Simulation summary

crystal, space group, system, method, result
orthorhombic InS (indium monosulfide), #58, Zn incorporated on the In sublattice, the study of a defect in DD-RSH-CAM (with r2SCAN's lattice and size correction), "defect's donor level by DD-RSH-CAM, below the conduction-band bottom 1.62 eV; defect's acceptor level by DD-RSH-CAM, above the valence-band top 0.79 eV; defect's deepest level by DD-RSH-CAM, from the nearer band edge 0.79 eV"
La2ScAlO6, R-3, -, r2SCAN, volume 12 Å³ per atom
trigonal RbSmMo₂O₈, #164, -, "a learned potential, harmonic, on a structure that the potential relaxed and DFT didn't", "lowest optical phonon at Γ (negative if imaginary) by a learned potential 35 cm⁻¹; highest phonon at Γ without the LO shift by a learned potential 961 cm⁻¹; lowest phonon among the waves that double the cell (negative if imaginary) by a learned potential -19 cm⁻¹; most imaginary phonon (negative, or 0 if there is none) by a learned potential -19 cm⁻¹; top of the phonon spectrum by a learned potential 967 cm⁻¹"
orthorhombic PbHfS₃, #62, -, "HSE06, on the structure from r2SCAN+rVV10, of the electrons alone, at long wavelengths", birefringence in HSE06 0.012; refractive index in HSE06 3.053
rhombohedral HgBe₄TeSe₃, #160, -, HSE06, computed band gap 0.6 eV
BaLa4Si3O13, P-6, -, r2SCAN, electronic permittivity by r2SCAN 3.53
cubic ThIrSb, #216, -, r2SCAN, energy of formation -1.1 eV per atom
rhombohedral YZnO₂F, #160, -, r2SCAN, volume 13 Å³ per atom
TiW8Bi, P4/nmm, -, r2SCAN, net moment 0.0 μB per atom
tetragonal Pt₆InSn, #123, -, PBEsol, volume 16 Å³ per atom
(311) orthorhombic Li₂Pd₂H₃ surface, #65, -, r2SCAN, work function 4.0 eV
rhombohedral Sc₆Se₃S₄, #146, -, revTPSS, density 4.11 g/cm³; states at Fermi level 0.41 per eV per atom